r2SCAN+rVV10 run on AlIn2Sb3 (I-4m2) finished: electrons per atom (filled shells, Sb 5p) = 3.6, band centre from the valence band top (filled shells, Sb 5p) = -2.60 eV
r²SCAN run on AgAu10Sr (Pmmm) finished: interband ε2 (3 eV) = 8.2, interband ε2 (5 eV) = 4.7